MnCo$_{2}$ intermetallic [Fd$\bar{3}$m] was studied in OFR2, where its D(E) averaged from about 0.4 eV below to about 0.4 eV above E$_{F}$ equals 0.878 states/eV per atom, its spin polarization around the Fermi energy equals -60.27 % and its largest single-site spin moment (m$_{max}$) equals 3.644 μB.
Within DFT-PBEsol, Ta$_{2}$Nb$_{5}$V$_{5}$ intermetallic [P2/m] (1:1 superlattice) is found to have a D(E) averaged from about 0.4 eV below to about 0.4 eV above E$_{F}$ of 1.492 states/eV per atom.